When Fe3In (Pm-3m) is calculated with rSCAN, the calculated bandgap energy is 0.00 eV. We ran r2SCAN+D4 on Na4HClBr2 (P2/m) and found that its hole effective mass (harmonic mean over directions) is 2.291 mₑ. We ran GGA-PBEsol on CrTiSi3C5 (P3m1) (+1% equibiaxial strain in (0001)) and found that its min. optical phonon freq. at Γ (imag. as negative) is 86.53 cm⁻¹. We ran rVV10 on SnSiS2Te2 (P21) and found that its heat of formation is -0.28 eV/atom. We ran AM05 on Mg2HgZn3O6 (P3m1) (remark: doubtful: it includes the strain energy of another functional's geometry) and found that its heat of formation is -1.54 eV/atom. We ran GGA-PBEsol on Pb3ZnSe3Te (R3m) (remark: doubtful: this method may have relaxed the cell to another structure than the given one; without LO-TO splitting) and found that its highest Γ-point phonon frequency is 150 cm⁻¹. When MAX-phase V2GaN is calculated with r2SCAN+D3(BJ)-ATM, the average volume per atom is 11.4 Å3/atom. We ran HSE on FePt2Ni (C2/m) and found that its average volume per atom is 13.9 Å3/atom. When Ga5Al2As4Sb3 (R3m) (-0.5% equibiaxial strain in (10-10)) is calculated with HSE, the calculated bandgap energy is 0.29 eV. We ran AM05 on Ni3Cu2Pt (C2/m) (remark: doubtful: it includes the strain energy of another functional's geometry) and found that its energy relative to the composition-weighted average of NiPt and NiCu in their R-3m forms is -1.817 meV atom⁻¹. When BaMgGa3 (F222) is calculated with HSEsol, the N(E) within ~0.4 eV of E_F is 0.296 states/eV per atom. We ran r²SCAN on MgLiCuSnS4 (I-4) (+1% biaxial strain in the (001) plane) (remark: without LO-TO splitting) and found that its highest Γ-point phonon frequency is 377 cm⁻¹. When SnGe2N4 (Imma) (+1.5% biaxial strain in the (010) plane, other dimensions held) is calculated with HSE, the calculated minimum direct band gap is 1.823 eV. We ran r²SCAN on LaAg2Al2 (I4/mmm) (-1.5% equibiaxial strain in (110)) and found that its strain along the (110) plane normal is 1.746 %. We ran GGA-PBEsol on AgTeF6 (Fm-3m) (+2.4% biaxial strain in the (111) plane) (remark: without LO-TO splitting) and found that its highest Γ-point phonon frequency is 453 cm⁻¹. We ran HSE on InGaPSb (P3m1) (-3% equibiaxial strain in (0001)) and found that its calculated bandgap energy is 0.00 eV.